Simulation summary

[r2SCAN+rVV10] CdPbS2 [C2/m]: average distance from the Cd site to its 3 nearest neighbors = 2.744 Å
[r2SCAN meta-GGA] CdMg2N2 [C2/m]: average distance from the Cd site to its 3 nearest neighbors = 2.243 Å
[r2SCAN+rVV10] CdSnO3 (cadmium metastannate) [C2/m]: average distance from the Cd site to its 3 nearest neighbors = 2.190 Å
[r2SCAN+rVV10] Cd2SSeSn2Te2 [Pm]: average distance from the Cd site to its 3 nearest neighbors = 2.873 Å